Computed values

formula  space group  system  theory  result  lab value
δ′-niobium nitride  -  Y at the Nb position, substituted fraction x = 1/18  DFT-r2SCAN  lattice constant a 2.994 Å; lattice constant c 5.571 Å; mean distance from the doped site to its 6 nearest neighbours 2.316 Å; change in volume per atom 1.475 %  -
hcp cobalt  -  -  DFT-r2SCAN  lattice constant a 2.466 Å; lattice constant c 4.016 Å  a = 2.507, c = 4.069 Å (hexagonal)
Pt3AuZn2  P4/mmm, tetragonal  -  DFT-r2SCAN  lattice constant a 2.860 Å; lattice constant c 10.92 Å; density 16.97 g/cm³; mean distance to the nearest neighbour 2.669 Å; shortest distance between two atoms 2.622 Å  -
ordered PtS0.8Se0.6Te0.6  P3m1, trigonal  -  r²SCAN+D3(BJ)  lattice constant a 3.758 Å; lattice constant c 25.72 Å  -
In7Sn5  Pmm2, orthorhombic  Al at the Sn position (next to 6 In and 6 Sn), dopant: Al, 20%  DFT-r2SCAN  lattice constant a 3.377 Å; lattice constant b 10.78 Å; lattice constant c 8.524 Å; mean distance from the doped site to its 12 nearest neighbours 3.225 Å; change in volume per atom -3.531 %  -
V3W3Mo  P-1  -  DFT-r2SCAN  lattice constant a 5.140 Å; lattice constant b 6.706 Å; lattice constant c 6.707 Å; density 12.90 g/cm³; mean distance to the nearest neighbour 2.641 Å; shortest distance between two atoms 2.627 Å  -
Zn3Mo2O9  P21/m, monoclinic  Pb at the Mo position (site 2 of 2), substituted fraction x = 1/4  DFT-r2SCAN  lattice constant a 7.715 Å; lattice constant b 7.117 Å; lattice constant c 8.469 Å; mean distance from the doped site to its 4 nearest neighbours 2.081 Å; change in volume per atom 0.360 %  -
InAt3  C2/m, monoclinic  Hg at the In position, substituted fraction x = 1/8  r²SCAN+D3(BJ)  lattice constant a 7.488 Å; lattice constant c 7.460 Å; mean distance from the doped site to its 6 nearest neighbours 3.085 Å; change in volume per atom -1.044 %  -